Simulation summary

- (2×2)-O_hcp/Ru(0001) at θ_O = 0.25, I atom (bonded to Ti) of intact adsorbed TiI4, adsorption density 0.99 nm⁻²: r2SCAN ΔSCF on r2SCAN+rVV10 geometries (remark: its lab check passed, but had no case like this; partly dissociated, with a bond stretched by over 18%; at best metastable, as a reacted form is lower; a bond of the surface opens) iodine 3d5/2 electron binding energy below the Fermi level after calibration against a single experimental peak 618.75 eV
- gaseous Mg(iPr-fmd)2, iPr-fmd: N,N'-diisopropylformamidinato: PBE0-D3(BJ) Mg-N bond length (central atom to ligand) 2.057 Å, IAO net atomic charge on the central magnesium atom 1.56 e, q_Bader(Mg), central atom 1.72 e
- zincblende indium monophosphide (space group F-43m), point defect Ru_{i}: r2SCAN+rVV10 closest ruthenium–phosphorus distance, charge state 0 2.36 Å
- amorphous Ga2O3, O atom (of a hydroxyl; neighbours Ga at 1.90 Å (which has 4 O), Ga at 1.91 Å (5 O); H at 1.014 Å; 1.01 Å from the defect) at an O vacancy holding two H (charge +2; as one H on metal and a hydroxyl; the missing O was bonded to 4 Ga; nearest metals Ga at 1.8 Å, Ga at 2.1 Å, Ga at 2.2 Å, Ga at 2.4 Å and Ga at 3.3 Å): LAK ΔSCF on r2SCAN geometries (remark: a learned potential made the glass; without the cell's charged background, about 0.2 eV higher per unit of positive charge) EB(O 1s) − ⟨EB(O 1s, defect-free film)⟩ 1.73 eV